crystal, space group, functional, remark, energy of mixing from AgAlSe2O8 and AgAlS2O8 in the C2/m structure [meV/atom]
AgAlSeSO8, Cm, LDA, doubtful: it includes the strain energy of another functional's geometry, 6.521